DFT results

ScB$_{3}$O$_{6}$ (Ibam), temperature: 300 by Boltzmann equation in the hybrid HSE06 => average lattice thermal conductivity at 300 K (HSE06) 6.34 W m-1 K-1, phonon thermal conductivity κ$_{ph}$ in the direction where it is lowest, from the Boltzmann equation with HSE06 at 300 K 4.83 W m-1 K-1, lattice thermal conductivity anisotropy ratio κ$_{max}$/κ$_{min}$ at 300 K (BTE, HSE06) 1.91, HSE06 mean relative line width of the phonon modes at 300 K from the Peierls-Boltzmann equation 2.27 %, wave-like tunneling fraction of κ$_{L}$ at 300 K from the Boltzmann transport equation with HSE06 9.71 %
Gd$_{3}$ScO$_{6}$ (R-3), temperature: 300 by Boltzmann equation in the hybrid HSE06 (remark: without scattering by spins) => average lattice thermal conductivity at 300 K (HSE06) 9.61 W m-1 K-1, phonon thermal conductivity κ$_{ph}$ in the direction where it is lowest, from the Boltzmann equation with HSE06 at 300 K 8.81 W m-1 K-1, lattice thermal conductivity anisotropy ratio κ$_{max}$/κ$_{min}$ at 300 K (BTE, HSE06) 1.14